InGaZnO4 (amorphous, low density, 5.53 g/cm³), O atom (bonded to 1 In, 1 Ga and 1 Zn; 2.91 Å from the defect) at an O vacancy (charge 0; the missing O was bonded to 2 Ga and 2 Zn; nearest metals Ga at 1.2 Å, Zn at 1.8 Å, Zn at 1.9 Å, Ga at 2.6 Å and Ga at 2.9 Å) / r2SCAN (remark: such values missed their lab check; a learned potential made the glass) / ¹⁷O QCC (C_Q) 4.31 MHz / η (EFG) 0.43